Computed values

## Bi4As2S3 [P-3m1]
DFT-LDA results
shear modulus (Hill average): 34.08 GPa
Young's modulus (Hill average): 83.69 GPa
elastic constant C11: 117.9 GPa
elastic constant C12: 31.46 GPa
elastic constant C13: 32.24 GPa

## CsRbHOBr [Cm]
SevenNet-l3i5 (machine-learned potential) results
formation energy: -1.5 eV per atom

## rutile TiO2, sheared by +5.4% between the [110] and [001] axes
Buckingham (force field) results
energy relative to the unstrained cell: 11.33 meV/atom
shear stress: 6.641 GPa

## HfSTe [#187]
HSE results
calculated band gap: 0.0 eV

## BiPS [P1]
optB88-vdW results
remark: doubtful: the cells may differ in a second way, such as a distortion that only some of them made, so their differences needn't come from the stated change
volume: 27 Å³ per atom

## Ga7P3As3Sb [R3m], +2.4% uniaxial strain along [0001]
r2SCANh results
volume: 23 Å³ per atom

## Fe2Co3 [#139]
HSE12 results
net magnetic moment: 2.4 μB per atom

## CaTiO3 [#148]
r²SCAN results
shear modulus (Hill average): 66.38 GPa
Young's modulus (Hill average): 173.7 GPa
elastic constant C11: 281.2 GPa
elastic constant C12: 135.6 GPa
elastic constant C13: 84.97 GPa
elastic constant C33: 215.3 GPa
experiment: CaTiO3 (perovskite, Pnma): shear modulus 104 GPa (isotropic aggregate value)